First-principles data

Calculations on the aqueous equilibrium C6H9N3O2 ⇌ C6H8N3O2⁻ + H⁺ (ligand, in any protonation state: L-histidinate) with r2SCAN-D4/SMD//B3LYP-D4 with no outer waters and a literature proton hydration energy (remark: the same calculation in ωB97M-V/SMD missed its lab check; the method's mean absolute error on like measurements is 3.4 log units) yield a pKa value at 25 °C of 12.4.
Calculations on a pseudomorphic Ni film on Pd(110) with RPBE (remark: the same calculation in r2SCAN+rVV10 missed its lab check on wetting; the slab's magnetism may be an artefact; two layers have merged into one denser, buckled layer) yield a formation energy per atom of monolayer 3 relative to the unstrained bulk metal of -0.14 eV.
With ωB97M-V//r2SCAN+rVV10, we obtain for N<sub>2</sub> on an unpassivated Si(100) wafer surface, p(2×2) with buckled dimers (adsorbed without dissociation, 0.85/nm²) (remark: the same calculation in r2SCAN+rVV10 missed its lab check) a ΔE<sub>ads</sub> (negative means binding) of -0.07 eV.
With PBE0-D3(BJ)//ωB97X-D3(BJ), we obtain for dissociative electron attachment to gas-phase SnHI yielding SnI⁻ + H (remark: not checked against measurements) a thermodynamic threshold energy at 0 K of 0.86 eV.